Simulation summary

a calculation of effective masses (r2SCAN on HSE06's structure, without spin-orbit coupling) run on AlTaO3 (aluminum tantalum oxide) (space group C2/m, monoclinic) finished: electron density-of-states effective mass = 1.33 m0, valence-band DOS effective mass = 3.70 m0, average hole effective mass = 1.47 m0, minimum energy separation to the next conduction band for states near the CBM = 0.34 eV, electron effective mass in the lightest direction = 0.70 m0, effective electron mass mn* in the direction of largest mass = 3.02 m0
r2SCANh run on ClSe15Zn16 (space group Cm, monoclinic) finished: magnetization M = 0.00 μ_B/atom
r2SCAN run on intermetallic Pt2CuIn (space group P4/mmm, tetragonal) finished: spin polarization P of the electric current (P < 0 for minority spin) = 0.00 %, minimum plasma energy ħω_p over all directions = 4.61 eV, ħω_p (largest principal component) = 6.22 eV, ρ0λ = 15.3 10⁻¹⁶ Ω m², ρ × λ (best axis) = 11.4 10⁻¹⁶ Ω m², worst-axis ρλ product = 18.4 10⁻¹⁶ Ω m²
r2SCAN run on La3BeInS7 (lanthanum beryllium indium sulfide) (space group P6_3, hexagonal) finished: shear modulus = 30 GPa, elastic modulus = 77 GPa
r2SCAN run on Ag2CdSiTe3Se (space group P1), (011) surface finished: surface formation energy = 0.27 J/m2
r2SCAN run on BaHf4N6 (barium hafnium nitride) (space group Cmcm, orthorhombic) finished: cell volume per atom = 13.5 Å³ per atom
r2SCAN run on CCuNb2S2 (space group P3m1, trigonal) finished: compression modulus = 164 GPa
r2SCAN run on Fe5Ga3 (space group Cmmm) finished: Wulff shape elongation = 1.06, ECS flatness = 1.02, fractional area of the dominant set of symmetry-equivalent faces on the Wulff polyhedron = 61 %, weighted surface energy γ̄ (Wulff shape) = 1.593 J/m2, ΔEf (5 nm particle) = 0.070 eV/atom, sphericity Ψ of the equilibrium particle shape = 0.93
RPBE run on Nb4GaC3 (niobium gallium carbide) (space group P6_3/mmc, hexagonal), (0001) surface, slab: large finished: E_ads(O) from RPBE = -1.843 eV
r2SCAN run on LiCu47Sn16 (space group Cm) finished: cell volume per atom = 14.1 Å³ per atom
r2SCAN run on intermetallic Mo2Cr (space group Cmcm, orthorhombic) finished: Wulff shape elongation = 1.01, ECS flatness = 1.02, weighted surface energy γ̄ (Wulff shape) = 2.92 J/m2, ΔEf (5 nm particle) = 0.472 eV/atom, sphericity Ψ of the equilibrium particle shape = 0.96
r2SCAN run on MgZnO2 (space group P3m1) finished: magnetization M = 0.00 μ_B/atom
r2SCAN run on HfTi2Ge (space group Cmcm), (131) surface finished: surface formation energy = 1.89 J/m2
r2SCAN run on intermetallic KPt4Ga4(310) surface (space group I422, tetragonal) finished: surface formation energy = 0.67 J/m2
r2SCAN+rVV10 run on Cu4MnSe4 (copper manganese selenide) (space group I-42m, tetragonal) finished: cell volume per atom = 19.1 Å³ per atom
r2SCAN+rVV10 run on AsSiTa (space group P4/nmm, tetragonal) finished: shear modulus = 112 GPa, elastic modulus = 278 GPa